Simulation summary

Q: What does DFT-PBEsol give for zinc tin antimonide (ZnSnSb₂) [I-42d, #122] (+1.6% strain applied along the [001] axis)?
A: The average strain perpendicular to the loading direction is -0.531 %.

Task: estimate the DFT-r2SCAN result for Mg₂ZnO₃ [P-3m1, #164] (+0.8% strain applied along the [1-100] axis).
Answer: average strain perpendicular to the loading direction -0.176 %

Task: estimate the DFT-PBEsol result for Sr₄PtO₆ [R-3c, #167] (+2% strain applied along the [1-100] axis).
Answer: average strain perpendicular to the loading direction -0.545 %

Task: estimate the DFT-PBEsol result for BaNb₃O₆ [R3m, #160] (-1% strain applied along the [0001] axis).
Answer: average strain perpendicular to the loading direction 0.133 %

Task: estimate the DFT-PBE result for Ir₅Sn₇ [I4mm, #107] (-1.5% strain applied along the [001] axis).
Answer: average strain perpendicular to the loading direction 0.422 %

Q: What does PBE+D3(BJ) give for Ni₃TeP₃Cl₃ [R3, #146] (+0.8% strain applied along the [0001] axis)?
A: The average strain perpendicular to the loading direction is -0.186 %.

Task: estimate the PBE+D3(BJ) result for 1T-platinum diselenide [P-3m1, #164] (-2% strain applied along the [0001] axis).
Answer: average strain perpendicular to the loading direction 0.355 %

Task: estimate the DFT (LDA) result for TaPbSe₂ [P-6m2, #187] (-1% strain applied along the [11-20] axis).
Answer: average strain perpendicular to the loading direction 0.216 %

Q: What does DFT-PBEsol give for Ba₂FeSnO₆ [P4/mmm, #123] (-0.75% strain applied along the [001] axis)?
A: The average strain perpendicular to the loading direction is 0.196 %.

Task: estimate the DFT-PBE result for NaMn7O7F [P3m1] (+1.6% uniaxial strain along [0001]) (remark: not the ground state).
Answer: average strain perpendicular to the loading direction -0.547 %

Q: What does DFT-PBE give for Al2PAs [R3m] (+0.75% uniaxial strain along [11-20])?
A: The average strain perpendicular to the loading direction is -0.184 %.

Task: estimate the DFT-PBEsol result for sodium bifluoride (NaHF₂) [R-3m, #166] (-2.4% strain applied along the [0001] axis).
Answer: average strain perpendicular to the loading direction 1.100 %